Simulation summary

Crystal  Symmetry  Functional  Result
RbPbBr2I  P4/mmm  PET-OMAD-S (machine-learned potential)  frequency of the lowest Γ-point optical mode (negative values denote imaginary frequencies) -42.15 cm-1
In2SeS  R3m  PBE+D3(BJ)  volume 27 A^3/atom